DFT results

Within r²SCAN, a random alloy of ZrIr$_{0.75}$Mn$_{0.25}$Ge in Pnma, #62 is found to have a mean nearest-neighbor Ir–Ge bond distance of 2.53 Å and a mean nearest-neighbor Mn–Ge bond distance of 2.53 Å.

Within r²SCAN, a random alloy of CuSc0.1Ga0.9O2 in R-3m is found to have a mean nearest-neighbor Sc–O bond distance of 2.09 Å and a mean nearest-neighbor Ga–O bond distance of 1.99 Å.

Within r²SCAN, a random alloy of Cu1.75Au0.25O in Pn-3m is found to have a mean nearest-neighbor Cu–O bond distance of 1.84 Å and a mean nearest-neighbor Au–O bond distance of 2.05 Å.

Within r²SCAN, a random alloy of Ga1.25Al0.75Se3 in Cc is found to have a mean nearest-neighbor Ga–Se bond distance of 2.43 Å and a mean nearest-neighbor Al–Se bond distance of 2.41 Å.

A random alloy of V$_3$Si$_{0.5}$Sn$_{0.5}$ in Pm$\bar{3}$n, #223 was studied in r²SCAN, where its mean nearest-neighbor V–Si bond distance equals 2.63 Å and its mean nearest-neighbor V–Sn bond distance equals 2.77 Å.

Within r²SCAN, a random alloy of YNb$_{0.5}$Ta$_{0.5}$O$_4$ in C2/c, #15 is found to have a mean nearest-neighbor Nb–O bond distance of 1.89 Å and a mean nearest-neighbor Ta–O bond distance of 1.90 Å.

Within r²SCAN, a random alloy of Gd$_{0.625}$Sc$_{0.375}$AlO$_3$ in Pnma, #62 is found to have a mean nearest-neighbor Gd–O bond distance of 2.42 Å and a mean nearest-neighbor Sc–O bond distance of 2.32 Å.

Within r²SCAN, a random alloy of PdGe0.5Si0.5 in Pnma is found to have a mean nearest-neighbor Pd–Ge bond distance of 2.58 Å, a mean nearest-neighbor Pd–Si bond distance of 2.52 Å, a mean separation between nearest-neighbor germanium atoms of 2.88 Å, a mean nearest-neighbor Ge–Si bond distance of 2.87 Å and a mean separation between nearest-neighbor silicon atoms of 2.84 Å.

Within r²SCAN, a random alloy of Mo$_{1.476}$Nb$_{0.524}$C in P$\bar{3}$1m, #162 is found to have a mean nearest-neighbor Mo–C bond distance of 2.12 Å and a mean nearest-neighbor Nb–C bond distance of 2.16 Å.

A random alloy of CuIn$_{0.5}$Ga$_{0.5}$Se$_2$ in I$\bar{4}$2d, #122 was studied in r²SCAN, where its mean nearest-neighbor In–Se bond distance equals 2.61 Å and its mean nearest-neighbor Ga–Se bond distance equals 2.45 Å.

A random alloy of BaAgP$_{0.5}$Sb$_{0.5}$ in P6$_3$/mmc, #194 was studied in r²SCAN+rVV10, where its mean nearest-neighbor Ag–P bond distance equals 2.61 Å and its mean nearest-neighbor Ag–Sb bond distance equals 2.78 Å.

Within r²SCAN, a random alloy of Ti0.5Cr0.5Rh3 in Pm-3m is found to have a mean nearest-neighbor Ti–Rh bond distance of 2.70 Å and a mean nearest-neighbor Cr–Rh bond distance of 2.68 Å.

A random alloy of Mg$_2$Ge$_{0.371}$Si$_{0.629}$ in Fm$\bar{3}$m, #225 was studied in r²SCAN, where its mean nearest-neighbor Mg–Ge bond distance equals 2.75 Å and its mean nearest-neighbor Mg–Si bond distance equals 2.75 Å.

A random alloy of Cr0.25Ti0.75B2 in P6/mmm was studied in r²SCAN, where its mean nearest-neighbor Cr–B bond distance equals 2.35 Å and its mean nearest-neighbor Ti–B bond distance equals 2.36 Å.

Within r²SCAN+rVV10, a random alloy of PtTe$_{1.48}$Se$_{0.52}$ in P$\bar{3}$m1, #164 is found to have a mean nearest-neighbor Pt–Te bond distance of 2.68 Å and a mean nearest-neighbor Pt–Se bond distance of 2.58 Å.

A random alloy of ZnSiAs$_{0.75}$P$_{1.25}$ in I$\bar{4}$2d, #122 was studied in r²SCAN, where its mean nearest-neighbor Zn–As bond distance equals 2.43 Å, its mean nearest-neighbor Zn–P bond distance equals 2.37 Å, its mean nearest-neighbor Si–As bond distance equals 2.35 Å and its mean nearest-neighbor Si–P bond distance equals 2.27 Å.

A random alloy of Co$_{0.5}$Mg$_{0.5}$F$_2$ in P4$_2$/mnm, #136 was studied in r²SCAN+U, where its mean nearest-neighbor Co–F bond distance equals 2.04 Å and its mean nearest-neighbor Mg–F bond distance equals 2.00 Å.

Within r²SCAN+rVV10, a random alloy of ZnTe0.378S0.622 in F-43m is found to have a mean nearest-neighbor Zn–Te bond distance of 2.59 Å and a mean nearest-neighbor Zn–S bond distance of 2.36 Å.

A random alloy of LuV$_{0.25}$Rh$_{0.75}$O$_3$ in Pnma, #62 was studied in r²SCAN+U, where its mean nearest-neighbor V–O bond distance equals 2.00 Å and its mean nearest-neighbor Rh–O bond distance equals 2.05 Å.

Within r²SCAN+rVV10, a random alloy of Mg$_{0.489}$Zn$_{0.511}$Te in F$\bar{4}$3m, #216 is found to have a mean nearest-neighbor Mg–Te bond distance of 2.77 Å and a mean nearest-neighbor Zn–Te bond distance of 2.65 Å.

A random alloy of CuGa0.875B0.125Se2 in I-42d was studied in r²SCAN, where its mean nearest-neighbor Ga–Se bond distance equals 2.43 Å and its mean nearest-neighbor B–Se bond distance equals 2.13 Å.

Within r²SCAN+rVV10, a random alloy of TiTeS in P$\bar{3}$m1, #164 is found to have a mean nearest-neighbor Ti–Te bond distance of 2.77 Å and a mean nearest-neighbor Ti–S bond distance of 2.42 Å.

Within r²SCAN+U, a random alloy of CaV$_{0.25}$Zr$_{0.75}$O$_3$ in Pnma, #62 is found to have a mean nearest-neighbor V–O bond distance of 1.98 Å and a mean nearest-neighbor Zr–O bond distance of 2.09 Å.

A random alloy of CdSe0.371S0.629 in F-43m was studied in r²SCAN+rVV10, where its mean nearest-neighbor Cd–Se bond distance equals 2.63 Å and its mean nearest-neighbor Cd–S bond distance equals 2.54 Å.